Computed values

hydroxylated monoclinic HfO2(001), with 7.6 bridging OH per nm², reaction O-H* + InMe3 → O-InMe2* + CH4 (first ligand exchange), 1.06 nm² cell / HSE06-D3(BJ)//r²SCAN+rVV10 (remark: not checked against measurements) / adsorption energy E$_{ads}$ of the reactant (negative = exothermic): -1.28 eV / reaction energy with reactants and products at infinite separation: -2.15 eV / reaction energy from isolated reactants to adsorbed products (before desorption): -2.43 eV / energy of desorption of the volatile reaction product: 0.27 eV
near-interfacial (V_O + NH) defect in a-SiO$_{2}$/a-InGaZnO$_{4}$ heterostructure model 2, 1.2 Å into the amorphous InGaZnO4 from interface 1 / r²SCAN (remark: one site in one model; not checked against measurements) / binding energy (positive if bound) relative to a free NH radical, charge +1 before and after: 3.84 eV / binding energy (positive if bound) relative to a free NH radical, charge 0 before and after: 5.37 eV
4H-silicon carbide, Cl$_{\mathrm{C}}$–Si$_{\mathrm{C}}$, 4H polytype, charge +1, Cs symmetry, local vibrational mode: the 2nd highest of 3, in a phonon gap / r²SCAN (remark: its lab check passed, but had no case like this; the structure may be metastable in r2SCAN) / ²⁸Si→³⁰Si isotope shift of the harmonic frequency for the defect's Si atom: -10.1 cm^-1
amorphous In-Zn oxide (In:Zn = 2:1), In atom (bonded to 5 O; 3.62 Å from the defect) at an O vacancy holding one H (charge +1; as H on metal; the missing O was bonded to 3 In; nearest metals In at 2.0 Å, In at 2.1 Å, In at 2.8 Å, In at 3.3 Å and In at 3.7 Å) / LAK on r²SCAN geometries (remark: such values missed their lab check, which had only other elements; a learned potential made the glass) / C_Q(¹¹⁵In): 246 MHz
the gas-phase dissociation Si2H4 → SiH2 + SiH2, parent molecule: disilene / ωB97M-V//ωB97X-D3(BJ) (remark: not checked against measurements) / bond dissociation energy at 0 K: 2.33 eV
a-InGaZnO$_{4}$, Zn atom (bonded to 4 O; 2.55 Å from the defect) at an O vacancy (charge +2; the missing O was bonded to 2 In and 2 Zn; nearest metals Zn at 2.2 Å, In at 2.3 Å, In at 2.4 Å, Zn at 2.5 Å and Zn at 3.4 Å) / r²SCAN (remark: such values missed their lab check; a learned potential made the glass) / ⁶⁷Zn quadrupole coupling constant (C_Q): 27.7 MHz / η (EFG): 0.49
antipolar orthorhombic Pbca ZrO$_{2}$, clamped to the polar phase's (111) plane at +1% biaxial strain, in its own lowest orientation / r²SCAN+rVV10 / effective coordination number of Zr: 6.8 / average length of bonds to Zr: 2.158 Å / effective coordination number of O: 3.4 / average length of bonds to O: 2.157 Å
tBuCOOH adsorbed on bare Cu2O(111), coverage 0.81 per nm², intact / HSE06-D3//r²SCAN+rVV10 / energy of adsorption, negative when adsorption is favorable: -1.88 eV
B at the (10-13)[1-210] symmetric tilt grain boundary of hcp Ru, one solute atom per 0.67 nm² / RPBE (remark: only its sign in r2SCAN was checked against measurements) / Rice-Wang change in work of separation per solute atom, solute at its most stable site on either fracture surface (negative if embrittling): 0.19 eV
amorphous Ga2O3, O atom (bonded to 3 Ga; to 4 Ga without the defect; 2.40 Å from the defect) at interstitial H (charge -1; as H on metal; nearest metals Ga at 1.6 Å, Ga at 2.2 Å, Ga at 2.5 Å, Ga at 2.6 Å and Ga at 3.2 Å) / LAK on r²SCAN geometries (remark: such values missed their lab check; a learned potential made the glass; usually not the lowest form at this charge; includes a lasting rearrangement of the glass) / ¹⁷O quadrupole coupling constant (C_Q): 4.48 MHz
zinc interstitial in hydrogenated silicon nitride glass (SiN:H), 20 at.% hydrogen, Fermi level at mid-gap / PBEsol on r²SCAN geometries (remark: not checked against measurements; the glass is a bond-switching model; no lower charge was tried; the guest binds to a flaw of the glass in some cells) / equilibrium charge state: 0.00 e
NH$_{2}$/H-terminated AlN(10-10) (one NH$_{2}$ on each surface Al, one H on each surface N), band of the bend of NH bonded to three Al (the lower in wavenumber of 2 such; one mode per cell) at the reacting site after the step N-H* + MoO2Cl2 → N-MoO2Cl* + HCl, 0.9 nm² cell / r²SCAN+rVV10 (remark: not checked against measurements; the product may have lower forms) / infrared intensity per cell for polarization perpendicular to the surface: 10 km/mol
amorphous In-Ga-Zn oxide (In:Ga:Zn = 2:1:2), O atom (bonded to 1 Ga and 3 Zn; 3.26 Å from the defect) at an O vacancy (charge 0; the missing O was bonded to 1 In, 1 Ga and 1 Zn; nearest metals Ga at 1.6 Å, Zn at 1.6 Å, In at 2.0 Å, In at 3.5 Å and Ga at 3.6 Å) / r²SCAN (remark: not checked against measurements; a learned potential made the glass; with the core hole its sign may differ) / initial-state ΔBE(O 1s) vs. the O mean in the defect-free film: 0.04 eV / O 1s binding energy shift in the initial-state approximation, relative to the same atom without the defect: -0.02 eV
amorphous SiO2 with 4.1 OH per nm², reaction O-H* + HfCl4 → O-HfCl3* + HCl at a full inhibitor layer of acetic acid (bound by AcOH + OH* → C2H3O2* + H2O; 3.4 per nm²), less one molecule per cell,, 1.45 nm² cell / ωB97M-V//r²SCAN+rVV10 (remark: not checked against measurements; one patch of a glass that a learned potential made; the slab has a lower form) / transition-state energy relative to the separated reactants: -0.51 eV / surface reaction barrier starting from the adsorbed state: 0.83 eV / transition-state energy difference between the inhibited and uninhibited surfaces (inhibited − uninhibited, each at its best site): 0.20 eV / reaction energy to the adsorbed products, relative to the separated reactants: -0.86 eV / reaction energy between isolated reactants and isolated products: -0.57 eV
formation of TiCpCl2* and AlH$_{2}$Cl* from TiCpCl3* and AlH$_{2}$* on the Al-terminated γ-TiAl(110) slab / harmonic transition-state theory on RPBE//rev-vdW-DF2 (remark: may include the slab's own magnetism) / log10 k$_{fwd}$ (s⁻¹ per site, unit coverages) at 200 °C: 7.0 / log10 k$_{fwd}$ (s⁻¹ per site, unit coverages) at 300 °C: 8.0 / log10 k$_{fwd}$ (s⁻¹ per site, unit coverages) at 400 °C: 8.7
the gas-phase dissociative ionization e⁻ + TeO2Br2 → TeO2Br + Br⁺ + 2 e⁻ / CCSD(T)//ωB97X-D3(BJ) (remark: not checked against measurements) / thermodynamic threshold energy at 0 K: 13.44 eV